DFT-PBE predicts that Sn<sub>4</sub>PbGeTe<sub>6</sub> [C2/m] (remark: doubtful: it includes the strain energy of another functional's geometry) has an energy of mixing from Sn2GeTe3 and Sn2PbTe3 in the P-3m1 structure of 6.313 meV/atom.